r²SCAN+rVV10 gives (cyclopentadienyl)tris(dimethylamido)hafnium adsorbed on amorphous HfO2 film surface with an areal OH density of 6.7/nm² (supercell area of 1.19 nm²) (remark: not checked against measurements; includes a rearrangement of the surface; one patch of a glass that a learned potential made) an adsorption energy of the intact molecule, negative when bound of -1.75 eV.
rev-vdW-DF2//r²SCAN+rVV10 predicts that triisobutylaluminium adsorbed on methylated amorphous SiO2 (a model of SiOCH), with 2.8 Si-CH3 and 1.4 OH per nm² (1.45 nm² cell) (remark: not checked against measurements; crowded by its periodic images; one patch of a glass that a learned potential made; the slab may have a lower form) has an adsorption energy of the intact molecule, negative when bound of -1.16 eV.
HSE06-D3(BJ)//r²SCAN+rVV10 gives bis(tert-butylimido)bis(dimethylamido)molybdenum adsorbed on a full inhibitor layer of acetylacetone (enol) (bound by Hacac + NH2* → C5H7O2* + NH3; 3.4 per nm²), less one molecule per cell, on amorphous Si3N4, surface groups: 4.3 NH2/nm² + 4.3 NH/nm² (supercell area of 1.16 nm²) (remark: not checked against measurements; crowded by its periodic images; one patch of a glass that a learned potential made; the slab has a lower form) an adsorption energy of the intact molecule, negative when bound of -0.89 eV.
r²SCAN+rVV10 gives RuO4 adsorbed on a full inhibitor layer of pyridine (bound by pyridine → C5H4N* + ½ H2; 4.7 per nm²), less one molecule per cell, on pristine Cu(111) (supercell area of 1.48 nm²) (remark: not checked against measurements) an adsorption energy of the intact molecule, negative when bound of -3.63 eV.
r²SCAN+rVV10 gives HfCl4 adsorbed on a full inhibitor layer of trimethoxy(propyl)silane (bound by Si(nPr)(OMe)3 → SiC6H15O3* + ½ H2; 1.9 per nm²), less one molecule per cell, on pristine Ru(0001) (supercell area of 1.57 nm²) (remark: not checked against measurements) an adsorption energy of the intact molecule, negative when bound of -3.30 eV.
r²SCAN+rVV10 predicts that phenylphosphonic acid adsorbed on amorphous Al2O3 film surface with an areal OH density of 7.2/nm² (supercell area of 1.11 nm²) (remark: not checked against measurements; includes a surface proton's move; one patch of a glass that a learned potential made; the slab has a lower form) has an adsorption energy of the intact molecule, negative when bound of -2.56 eV.
optB88-vdW//r²SCAN+rVV10 gives dichlorobis(cyclopentadienyl)hafnium adsorbed on a full inhibitor layer of acetic acid (bound by AcOH → C2H3O2* + ½ H2; 7.4 per nm²) on bare W(110) (1.48 nm² cell) (remark: not checked against measurements) an adsorption energy of the intact molecule, negative when bound of -0.66 eV.
r²SCAN+rVV10 gives bis(tert-butylimido)bis(dimethylamido)molybdenum adsorbed on a full inhibitor layer of acetic acid (bound by AcOH → C2H3O2* + ½ H2; 5.6 per nm²) on bare (100) face of TiN (supercell area of 1.78 nm²) (remark: not checked against measurements; its electronic state is in doubt) an adsorption energy of the intact molecule, negative when bound of -0.61 eV.